DFT results

crystal, symmetry, system, functional, remark, result
AgLiO, P4/mmm, -, DFT-PBEsol, -, C33 367.0 GPa; C44 17.22 GPa; ν (Hill average) 0.309; aggregate compressional wave velocity V_P 4.735 km/s; transverse sound velocity v_t of the polycrystalline aggregate 2.487 km/s; Debye temperature Θ_D from the average sound velocity 363.0 K
SnCuPF, "P4/mmm, No. 123", -, DFT-r2SCAN, -, C33 326.7 GPa; C44 23.20 GPa; ν (Hill average) 0.275; aggregate compressional wave velocity V_P 4.907 km/s; transverse sound velocity v_t of the polycrystalline aggregate 2.735 km/s; Debye temperature Θ_D from the average sound velocity 351.7 K
ordered Cd0.5Hg0.5S, "P3m1, No. 156", -, DFT-PBE, -, C33 83.80 GPa; C44 13.87 GPa
Li2NbAsO6, "R3, No. 146", -, DFT-PBE, -, C33 111.9 GPa; C44 16.63 GPa; ν (Hill average) 0.311; aggregate compressional wave velocity V_P 5.569 km/s; transverse sound velocity v_t of the polycrystalline aggregate 2.918 km/s; Debye temperature Θ_D from the average sound velocity 441.2 K
GaAlP2, P3m1, -, DFT-PBEsol, -, C33 181.2 GPa; C44 38.68 GPa; ν (Hill average) 0.264; empirical-model Hv 7.229 GPa; aggregate compressional wave velocity V_P 6.787 km/s; transverse sound velocity v_t of the polycrystalline aggregate 3.841 km/s
SnSi11, R3, on the lattice of GeSi11, DFT (LDA), -, C33 224.6 GPa; C44 43.75 GPa
ThCu4Al8, I4/mmm, -, DFT-r2SCAN, -, C33 182.1 GPa; C44 59.32 GPa; ν (Hill average) 0.278; aggregate compressional wave velocity V_P 5.778 km/s; transverse sound velocity v_t of the polycrystalline aggregate 3.205 km/s; Debye temperature Θ_D from the average sound velocity 427.0 K
MgCdSSe, "R3m, No. 160", -, DFT-PBEsol, -, C33 123.5 GPa; C44 37.96 GPa
TaSi3C4, "P3m1, No. 156", -, GFN1-xTB (tight binding), -, C33 368.2 GPa; C44 63.95 GPa
WZrS3Se, "P3m1, No. 156", -, GFN1-xTB (tight binding), doubtful: it relaxed to a cell whose proportions differ from the given one's by over 8%, C33 76.95 GPa; C44 8.19 GPa; ν (Hill average) 0.318
Y3InN4, "I4/mmm, No. 139", -, DFT-r2SCAN, -, C33 295.9 GPa; C44 120.8 GPa; ν (Hill average) 0.225; aggregate compressional wave velocity V_P 7.065 km/s; transverse sound velocity v_t of the polycrystalline aggregate 4.209 km/s; Debye temperature Θ_D from the average sound velocity 572.5 K
wurtzite beryllium telluride, -, -, DFT-PBE, -, C33 131.8 GPa; C44 33.39 GPa